Computed values

Formula, Space group, Functional, Formation energy per atom [eV/atom]
Co2IrBi, C2/m, r2SCAN+rVV10, 0.06